Q: What does r2SCAN-D4//ωB97X-D3(BJ) give for the Br⁻ + SbO⁺ ion-pair channel of gas-phase SbOBr under electron impact (remark: not checked against measurements)?
A: The reaction threshold energy from thermochemistry at 0 K is 7.86 eV.

Q: What does r2SCAN+rVV10 give for anatase TiO$_2$(101) after O-to-Br exchange of 5.2 O atoms/nm² (2 Br per O removed), starting from the clean surface (1.16 nm² cell) (remark: a rebuilt layer, which a real surface needn't reach)?
A: The average Bader charge, before surface modification, on surface Ti atoms that receive 1 added Br is 2.35 e, the avg. Bader partial charge, surface Ti carrying 1 added Br, after modification is 2.25 e, the ⟨d(Ti–O)⟩ of the intact back bonds before modification for surface Ti bonded to 1 of the added Br atoms is 1.953 angstrom and the avg. Ti-O back bond length, modified surface, intact bonds, surface Ti with 1 added Br is 1.974 angstrom.

Task: estimate the r2SCAN+rVV10//rev-vdW-DF2 result for the reaction Al(C2H5)2(EtCp)* → Al(C2H5)2* + (EtCp)* on Al/Ni-terminated NiAl(110) (remark: this method puts whole depositions too far uphill; a bond is so stretched that an adsorbate may be little more than its pieces).
Answer: reaction energy for separately adsorbed reactants and products -0.33 eV

Task: estimate the BEEF-vdW on rescaled rev-vdW-DF2 geometries result for the inward N diffusion step at the Al$_3$Sc(111) surface terminated by Al and Sc (1.1 N atoms/nm², from its most stable site on the surface to that up to 2.15 Å deep) (remark: not checked against measurements).
Answer: overall ΔE‡ (no ZPE correction) 0.49 eV

Q: What does DD-PBE0 give for an O vacancy in amorphous InGaZnO4 (cooled at 3 K/ps) (168-atom sample no. 8, Fermi level at the conduction band minimum, against ½O2) (remark: a learned potential made the glass; not checked against measurements; corrected for the glass's own relaxation)?
A: The site-minimum formation energy, charge +2 is 2.92 eV.

Q: What does DFT-r2SCAN give for SrCu2Sb2 [P4/nmm] (r2SCAN structure)?
A: The mean Fermi velocity v$_F$ is 8.72 ×10⁵ m/s.

Task: estimate the scalar-relativistic r2SCAN result for an isolated pair of neutral Si and Pd atoms (lowest electronic state found).
Answer: highest occupied one-electron energy level at an internuclear separation of 1.1 Å -4.44 eV, highest occupied one-electron energy level at an internuclear separation of 1.2 Å -4.18 eV, highest occupied one-electron energy level at an internuclear separation of 1.3 Å -4.03 eV, highest occupied one-electron energy level at an internuclear separation of 1.4 Å -4.24 eV, highest occupied one-electron energy level at an internuclear separation of 1.5 Å -4.37 eV and highest occupied one-electron energy level at an internuclear separation of 1.6 Å -4.46 eV

Q: What does ωB97M-V/C-PCM//B3LYP-D4 with no outer waters and a literature proton hydration energy give for the aqueous half-reaction [MoO2F2(H2O)2] + e⁻ ⇌ [MoOF2(OH)2]⁻ + H2O (remark: the same calculation in ωB97M-V/SMD missed its lab check)?
A: The standard-state reduction potential referenced to SHE is 0.36 V.

Q: What does r2SCAN+rVV10 give for a top Ga atom (originally bonded to 5 F) carrying 2 NMe2 (the surface has 2 F fewer) on fivefold site on the (01$\bar{1}$2) surface of GaF$_3$ (2.01 nm² cell) (remark: a state may be metastable)?
A: The Bader charge on Ga is 1.90 e, the total Bader charge of the ligands is -0.72 e, the displacement of the Ga atom away from the surface is 2.45 angstrom, the minimum Ga-surface bond length is 1.88 angstrom and the N$_b$(Ga–surface), remaining is 1.

Q: What does transition-state theory on r2SCAN+rVV10 give for one Cl2 molecule in amorphous carbon-doped silicon oxide (SiCOH) with a methyl/Si molar ratio of two thirds (represented by Si$_{27}$C$_{18}$O$_{45}$H$_{54}$) (at one cell's bottleneck, centred 1.74 Å from the nearest atom of the undisturbed glass, closest contact Cl to H 2.47 Å) (remark: not checked against measurements; the glass is a bond-switching model; for the intact gas, which may also react with the glass; what the saddle joins is unconfirmed; a lower path may be missing; the top is approximate, as no saddle converged; uncertain by an order of magnitude or more; a real film may be far more permeable)?
A: The log10 permeability coefficient (mol m⁻¹ s⁻¹ Pa⁻¹) for that cell at 200 °C, dilute gas is -19.5 and the log10 permeability coefficient (mol m⁻¹ s⁻¹ Pa⁻¹) for that cell at 400 °C, dilute gas is -18.2.

Q: What does transition-state theory on r2SCAN+rVV10 give for the reaction [C4H9S]* + Hf(NMe2)4 → NMe2* + [C4H9S]Hf(NMe2)3 (Hf(NMe2)4 = tetrakis(dimethylamido)hafnium) at a full inhibitor layer of butanethiol (bound by BuSH → C4H9S* + H*; 0.7 per nm²) on dehydrated amorphous SiO$_2$ with 1.4 free OH groups per nm² and strained, exposed Si atoms (1.45 nm² cell, gas at 10 Pa) (remark: not checked against measurements; an unconfirmed saddle; one patch of a glass that a learned potential made; the slab has a lower form; with estimated vibrations)?
A: The base-10 logarithm of the Arrhenius A factor for reaction from the adsorbed precursor state in s⁻¹ at 250 °C is 13.1 and the log10 of the surface reaction rate constant relative to the adsorbed state, k in s⁻¹, T = 250 °C is -3.5.

Q: What does B3LYP-D4/C-PCM with no outer waters give for [SbF$_2$(OH)$_3$]²⁻(aq) (roughly square pyramidal, singlet)?
A: The oxygen–hydrogen bond length for the most positive hydrogen is 0.973 angstrom, the zero point energy E$_{ZP}$ is 105.2 kJ/mol and the CN(Sb) is 5.

Task: estimate the r2SCAN+rVV10 result for the reaction Si-N + CH3OH → Si-OCH3 + H-N of one molecule with one Si-N bond in a-SiCN:H with 39 at.% H (modeled as Si$_{36}$N$_{22}$C$_{28}$H$_{54}$) (at one 1.79 Å bond picked for a low product, with the attacked Si bonded to 4 N, and the leaving N to 3 Si at angles of 112° and 127° to the bond, in the product) (remark: the glass is a bond-switching model).
Answer: internuclear distance r between the attacked silicon and the leaving nitrogen 3.26 angstrom, interatomic distance from the attacked Si center to the O of the reacting molecule 1.65 angstrom, distance between the O of the molecule and the transferred H 3.94 angstrom and d(N_leaving–H_transferred) 1.01 angstrom

Task: estimate the r2SCAN+rVV10 result for HF adsorbed on hydroxylated monoclinic HfO2(-111), with 2.3 terminal OH and 2.3 bridging OH per nm² (coverage 0.76 per nm², intact) (remark: at best metastable, as a reacted form is lower in r2SCAN+rVV10).
Answer: net atoms-in-molecules (Bader) charge on the adsorbate -0.04 e and ΔE$_{vac}$ on adsorption 0.11 eV

Task: estimate the PBE0-D3(BJ)//ωB97X-D3(BJ) result for the gas-phase dissociative ionization e⁻ + CdMe2 → CdMe⁺ + CH3 + 2 e⁻ (remark: not checked against measurements).
Answer: reaction threshold energy from thermochemistry at 0 K 9.65 eV

Q: What does DFT-r2SCAN give for an O atom (bonded to 2 In and 1 Zn; 3.45 Å from the defect) at an O vacancy (charge 0; the missing O was bonded to 2 In and 2 Zn; nearest metals Zn at 1.8 Å, In at 1.9 Å, Zn at 2.2 Å, In at 2.5 Å and In at 2.9 Å) in amorphous 2:1:2 indium-gallium-zinc oxide (remark: not checked against measurements; a learned potential made the glass; it may ionize in a larger cell; with the core hole its sign may differ)?
A: The O 1s BE shift (initial state only) vs. mean O BE of the defect-free film is -0.36 eV and the O 1s binding energy shift without final-state effects, relative to the same atom in the absence of the defect is -0.18 eV.